Calculations on the random-alloy phase of Cu₂Hg₀.₇₅Mn₀.₂₅SiSe₄ (space group Pmn2₁) with r2SCAN meta-GGA yield an alloy mixing energy E_mix of 0.9 meV/atom, an alloy interaction parameter of 0.039 eV per shared site, a total spin moment per atom of 0.00 μB per atom, a volumetric mass density of 5.91 g cm⁻³ and a deviation from Vegard's law, (V − V_Vegard)/V_Vegard of 0.0 %.
With r2SCAN meta-GGA, we obtain for the random-alloy phase of ScₓSr₁₋ₓGe (x = 0.733) (space group Cmcm) an alloy mixing energy E_mix of 127.3 meV/atom, an alloy interaction parameter of 1.302 eV per shared site, a volumetric mass density of 5.00 g cm⁻³ and a deviation from Vegard's law, (V − V_Vegard)/V_Vegard of 0.1 %.
With r²SCAN+rVV10, we obtain for a random alloy of Ge0.25Sn0.75S (space group Pnma) an alloy mixing energy E_mix of 5.1 meV/atom, an alloy interaction parameter of 0.054 eV per shared site, a volumetric mass density of 4.86 g cm⁻³ and a deviation from Vegard's law, (V − V_Vegard)/V_Vegard of 0.4 %.
Calculations on the random-alloy phase of MgₓZn₁₋ₓSiAs₂ (x = 0.233) (space group I4̄2d) with r2SCAN meta-GGA yield an alloy mixing energy E_mix of 6.6 meV/atom, an alloy interaction parameter of 0.148 eV per shared site, a volumetric mass density of 4.43 g cm⁻³ and a deviation from Vegard's law, (V − V_Vegard)/V_Vegard of 0.0 %.
With r2SCAN meta-GGA, we obtain for the random-alloy phase of CuInₓSc₁₋ₓO₂ (x = 0.633) (space group R3̄m) an alloy mixing energy E_mix of 13.9 meV/atom, an alloy interaction parameter of 0.239 eV per shared site, a volumetric mass density of 5.75 g cm⁻³ and a deviation from Vegard's law, (V − V_Vegard)/V_Vegard of 0.2 %.
With r²SCAN+rVV10, we obtain for the random-alloy phase of AgInSeS (space group I4̄2d) an alloy mixing energy E_mix of 2.5 meV/atom, an alloy interaction parameter of 0.020 eV per shared site, a volumetric mass density of 5.37 g cm⁻³ and a deviation from Vegard's law, (V − V_Vegard)/V_Vegard of -0.3 %.
With r2SCAN meta-GGA, we obtain for the random-alloy phase of (NiₓRh₁₋ₓ)₂Si (x = 0.25) (space group Pnma) an alloy mixing energy E_mix of 0.8 meV/atom, an alloy interaction parameter of 0.007 eV per shared site, a volumetric mass density of 9.28 g cm⁻³ and a deviation from Vegard's law, (V − V_Vegard)/V_Vegard of 1.2 %.
With r2SCAN meta-GGA, we obtain for a random alloy of Mo3Si0.5Ga0.5 (space group Pm-3n) an alloy mixing energy E_mix of -2.3 meV/atom, an alloy interaction parameter of -0.036 eV per shared site, a volumetric mass density of 9.44 g cm⁻³ and a deviation from Vegard's law, (V − V_Vegard)/V_Vegard of 0.0 %.
With r2SCAN meta-GGA, we obtain for the random-alloy phase of ScₓY₁₋ₓAl₃ (x = 0.25) (space group Pm3̄m) an alloy mixing energy E_mix of 6.4 meV/atom, an alloy interaction parameter of 0.136 eV per shared site, a volumetric mass density of 3.54 g cm⁻³ and a deviation from Vegard's law, (V − V_Vegard)/V_Vegard of 0.1 %.
With r2SCAN meta-GGA, we obtain for the random-alloy phase of GdₓY₁₋ₓNbO₄ (x = 0.125) (space group C2/c) an alloy mixing energy E_mix of 0.3 meV/atom, an alloy interaction parameter of 0.017 eV per shared site, a volumetric mass density of 5.70 g cm⁻³ and a deviation from Vegard's law, (V − V_Vegard)/V_Vegard of 0.0 %.
With r²SCAN+U, we obtain for the random-alloy phase of CaVₓZr₁₋ₓO₃ (x = 0.25) (space group Pnma) an alloy mixing energy E_mix of 19.3 meV/atom, an alloy interaction parameter of 0.516 eV per shared site, a total spin moment per atom of 0.00 μB per atom, a volumetric mass density of 4.53 g cm⁻³ and a deviation from Vegard's law, (V − V_Vegard)/V_Vegard of 0.6 %.
With r²SCAN+U, we obtain for a random alloy of Y0.875Ca0.125TiO3 (space group Pnma) an alloy mixing energy E_mix of 1.3 meV/atom, an alloy interaction parameter of 0.058 eV per shared site, a total spin moment per atom of 0.18 μB per atom, a volumetric mass density of 5.12 g cm⁻³ and a deviation from Vegard's law, (V − V_Vegard)/V_Vegard of 0.1 %.
With r2SCAN meta-GGA, we obtain for the random-alloy phase of Lu₂Ti₀.₂Sn₁.₈O₇ (space group Fd3̄m) an alloy mixing energy E_mix of 1.9 meV/atom, an alloy interaction parameter of 0.117 eV per shared site, a volumetric mass density of 8.40 g cm⁻³ and a deviation from Vegard's law, (V − V_Vegard)/V_Vegard of 0.1 %.
Calculations on the random-alloy phase of Fe₂Mn₀.₂₅V₀.₇₅Al (space group Fm3̄m) with r2SCAN meta-GGA (remark: HSE06's gap comes out narrower than the semilocal one, so one of them is wrong) yield an alloy mixing energy E_mix of 27.4 meV/atom, an alloy interaction parameter of 0.586 eV per shared site, a volumetric mass density of 7.02 g cm⁻³ and a deviation from Vegard's law, (V − V_Vegard)/V_Vegard of -4.2 %.
Calculations on the random-alloy phase of Ge₁.₅Si₁.₅N₄ (space group P6₃/m) with r2SCAN meta-GGA yield an alloy mixing energy E_mix of 8.6 meV/atom, an alloy interaction parameter of 0.080 eV per shared site, a volumetric mass density of 4.34 g cm⁻³ and a deviation from Vegard's law, (V − V_Vegard)/V_Vegard of -0.2 %.
Calculations on the random-alloy phase of (BiₓCr₁₋ₓ)₂S₃ (x = 0.625) (space group P1) with r²SCAN+rVV10 (remark: The cell didn't keep the structure that is given, since its atoms moved up to 1.3 Å from their sites, so its values are those of a distorted form) yield an alloy mixing energy E_mix of 53.3 meV/atom, an alloy interaction parameter of 0.568 eV per shared site, a total spin moment per atom of 0.45 μB per atom, a volumetric mass density of 5.71 g cm⁻³ and a deviation from Vegard's law, (V − V_Vegard)/V_Vegard of 1.0 %.
With r²SCAN+rVV10, we obtain for a random alloy of CdS0.75Te0.25 (space group P63mc) an alloy mixing energy E_mix of 22.4 meV/atom, an alloy interaction parameter of 0.238 eV per shared site, a volumetric mass density of 5.15 g cm⁻³ and a deviation from Vegard's law, (V − V_Vegard)/V_Vegard of -0.4 %.
With r2SCAN meta-GGA, we obtain for a random alloy of Lu0.5Gd1.5O3 (space group Ia-3) an alloy mixing energy E_mix of 6.9 meV/atom, an alloy interaction parameter of 0.092 eV per shared site, a total spin moment per atom of 0.00 μB per atom, a volumetric mass density of 8.08 g cm⁻³ and a deviation from Vegard's law, (V − V_Vegard)/V_Vegard of 0.0 %.
Calculations on the random-alloy phase of LaCuₓGa₁₋ₓO₃ (x = 0.625) (space group R3̄c) with r2SCAN meta-GGA yield an alloy mixing energy E_mix of 15.4 meV/atom, an alloy interaction parameter of 0.328 eV per shared site, a total spin moment per atom of 0.00 μB per atom, a volumetric mass density of 7.20 g cm⁻³ and a deviation from Vegard's law, (V − V_Vegard)/V_Vegard of 0.5 %.
With r2SCAN meta-GGA, we obtain for a random alloy of CuAl0.625Ga0.375Se2 (space group I-42d) an alloy mixing energy E_mix of 0.7 meV/atom, an alloy interaction parameter of 0.011 eV per shared site, a volumetric mass density of 5.06 g cm⁻³ and a deviation from Vegard's law, (V − V_Vegard)/V_Vegard of 0.0 %.
With r2SCAN meta-GGA, we obtain for the random-alloy phase of SrSiₓGe₁₋ₓO₃ (x = 0.875) (space group C2/c) an alloy mixing energy E_mix of 1.3 meV/atom, an alloy interaction parameter of 0.060 eV per shared site, a volumetric mass density of 3.74 g cm⁻³ and a deviation from Vegard's law, (V − V_Vegard)/V_Vegard of 0.0 %.
With r2SCAN meta-GGA, we obtain for the random-alloy phase of MnCoₓNi₁₋ₓSi (x = 0.25) (space group Pnma) an alloy mixing energy E_mix of 8.1 meV/atom, an alloy interaction parameter of 0.130 eV per shared site, a total spin moment per atom of 1.07 μB per atom, a volumetric mass density of 6.57 g cm⁻³ and a deviation from Vegard's law, (V − V_Vegard)/V_Vegard of -0.3 %.
With r²SCAN+U, we obtain for the random-alloy phase of Ca(VₓAl₁₋ₓ)₂O₄ (x = 0.125) (space group Pnma) an alloy mixing energy E_mix of 6.9 meV/atom, an alloy interaction parameter of 0.220 eV per shared site, a volumetric mass density of 4.07 g cm⁻³ and a deviation from Vegard's law, (V − V_Vegard)/V_Vegard of 0.1 %.
With r²SCAN+rVV10, we obtain for the random-alloy phase of ZrTeSe (space group P3̄m1) an alloy mixing energy E_mix of 11.1 meV/atom, an alloy interaction parameter of 0.066 eV per shared site, a volumetric mass density of 5.73 g cm⁻³ and a deviation from Vegard's law, (V − V_Vegard)/V_Vegard of 2.0 %.